Computed values

gas-phase ion-pair formation e⁻ + Zr(MeCp)Me(OMe) → Zr(MeCp)(OMe)⁺ + CH3⁻ + e⁻ by PBE0-D3(BJ)//ωB97X-D3(BJ) (remark: not checked against measurements) -> thermodynamic threshold energy at 0 K 8.57 eV
gas-phase dissociative ionization e⁻ + Mo(NMe2)3 → Mo(NMe2)2⁺ + NMe2 + 2 e⁻ by B2GP-PLYP-D3(BJ)//ωB97X-D3(BJ) (remark: not checked against measurements) -> thermodynamic threshold energy at 0 K 8.93 eV
the gas-phase dissociative ionization e⁻ + Rh(CO)(PF3) → Rh(CO)⁺ + PF3 + 2 e⁻ by ωB97M-V//ωB97X-D3(BJ) (remark: not checked against measurements; unsure, as CCSD(T) disagrees) -> thermodynamic threshold energy at 0 K 9.01 eV
gas-phase dissociative electron attachment e⁻ + OMCTS → C7H21O4Si4⁻ (SMILES C[Si]1O[Si](C)(C)O[Si](C)(C)O[Si](C)(C)O1) + CH3, parent molecule: octamethylcyclotetrasiloxane by r2SCAN-D4//ωB97X-D3(BJ) (remark: not checked against measurements) -> thermodynamic threshold energy at 0 K 2.56 eV
reaction PtO(OH)(g) + e⁻ → Pt(OH)⁺(g) + O⁻(g) + e⁻ by r2SCAN-D4//ωB97X-D3(BJ) (remark: not checked against measurements) -> thermodynamic threshold energy at 0 K 12.66 eV
reaction GaOF(g) + e⁻ → GaF⁺(g) + O⁻(g) + e⁻ by ωB97M-V//ωB97X-D3(BJ) (remark: not checked against measurements) -> thermodynamic threshold energy at 0 K 11.78 eV
the gas-phase ion-pair formation e⁻ + TiEtCl → TiEt⁺ (rearranged) + Cl⁻ + e⁻ by CCSD(T)//ωB97X-D3(BJ) (remark: not checked against measurements) -> thermodynamic threshold energy at 0 K 7.61 eV
gas-phase electron-impact dissociative ionization AlS + e⁻ → S⁺ + Al + 2e⁻ by PBE0-D3(BJ)//ωB97X-D3(BJ) (remark: not checked against measurements) -> thermodynamic threshold energy at 0 K 14.59 eV
gas-phase dissociative electron attachment e⁻ + Ni(MeCp)(allyl) → Ni(MeCp) + allyl⁻ by PBE0-D3(BJ)//ωB97X-D3(BJ) (remark: not checked against measurements) -> thermodynamic threshold energy at 0 K 2.57 eV
gas-phase dissociative electron attachment e⁻ + Mn(EtCp) → Mn + EtCp⁻ by B2GP-PLYP-D3(BJ)//ωB97X-D3(BJ) (remark: not checked against measurements) -> thermodynamic threshold energy at 0 K 0.55 eV
gas-phase dissociative ionization e⁻ + ZnEt(nBu) → Zn(nBu)⁺ + C2H5 + 2 e⁻ by r2SCAN-D4//ωB97X-D3(BJ) (remark: not checked against measurements) -> thermodynamic threshold energy at 0 K 9.41 eV
gas-phase dissociative electron attachment e⁻ + Te(vinyl)Cl → Te(vinyl)⁻ + Cl by CCSD(T)//ωB97X-D3(BJ) (remark: not checked against measurements) -> thermodynamic threshold energy at 0 K 0.62 eV